compound	space group	case	expt.	functional	remark	result
CoNiFe	Imm2	-	-	HSE06	-	E_f -0.1 eV per atom
monoclinic InGaSSe	#8	(001)-plane biaxial strain: -2.25%, cell clamped out of plane	-	r2SCAN+D3(BJ)	-	E(ε) − E(0) 11.57 meV atom⁻¹; half-trace of the in-plane stress tensor (compression negative) -3.516 GPa
rhombohedral KNa2Au3SbAs	#160	-	-	HSE06	-	calculated direct gap E_g,dir 0.890 eV
cubic ScPt2Pb	#225	-	-	rMS-RPBEl	-	density of states within about 0.2 eV of the Fermi energy 0.488 states/eV per atom; avg. Fermi velocity v_F 6.935 10⁵ m/s
tetragonal Ca4PBiO	#107	-	-	PBEsol	-	lowest optical phonon frequency at Γ (imaginary shown as negative) 79.59 1/cm
tetragonal Ta2Se	#129	-2.4% uniaxial deformation along [110]	-	HSE06+D3(BJ)	-	density of states within about 0.2 eV of the Fermi energy 0.388 states/eV per atom; E(ε) − E(0) 11.45 meV atom⁻¹; uniaxial stress (+ tensile, − compressive) -9.163 GPa
9R-ZnS	#160	-	ZnS (zincblende, F-43m): band gap = 3.68 eV (300 K)	evGW@r2SCAN	-	calculated direct gap E_g,dir 4.090 eV
Sc2GeTe	R-3m	-	-	PET-OMat-S (machine-learned potential)	-	E_f -1.0 eV per atom
monoclinic Na2LaBiTe3S	#6	-	-	r²SCAN	-	mean bond length at the Te site for 6-fold coordination 3.230 Å; mean bond length at the S site for 6-fold coordination 3.033 Å
Al4NP3	P-4m2	on the lattice of Ga4NP3	-	evGW@r2SCAN	-	calculated electronic band gap 2.2 eV
rhombohedral CsSbCl6	#148	(0001) plane strained biaxially by +2.4%	-	mBEEF	-	volume 33 Å^3/atom
tetragonal Be2MgCdSe4	#82	-	-	PET-OMat-S (machine-learned potential)	-	volume 22 Å^3/atom
Rb2PdF5	P4/mmm	-	-	PBEsol	without LO-TO splitting	highest-frequency Γ mode without LO–TO splitting 535 1/cm
monoclinic InGaAl4N5As	#8	-	-	PBEsol	-	density of states within about 0.4 eV of the Fermi energy 0.081 states/eV per atom; Voigt–Reuss–Hill shear modulus 65.30 GPa; Young's modulus (Voigt–Reuss–Hill average) 170.6 GPa; ω_max(Γ) of the simulation cell 740.4 1/cm; Ga2Al4N5As–In2Al4N5As mixing energy (Cm endmembers as reference) -13.00 meV atom⁻¹; Poisson's ratio (Hill) 0.306
monoclinic Na2Hf2O5	#12	-	-	PBEsol	-	Debye temperature (elastic) 262.1 K
tetragonal Hg4SSeTe2	#121	+2.4% uniaxial deformation along [110]	-	HSE06	-	E(ε) − E(0) 1.847 meV atom⁻¹; uniaxial stress (+ tensile, − compressive) 1.076 GPa